Hf4Os2Al3In3 (P-6m2), 1 + 1 superlattice; PET-OMAD-S (machine-learned potential); bulk modulus B<sub>0</sub> 142 GPa
Zn<sub>6</sub>CuGaTi<sub>4</sub> (P2/m), SL with (m, n) = (1, 1); DFT (r2SCAN); calculated band-gap energy 0.00 eV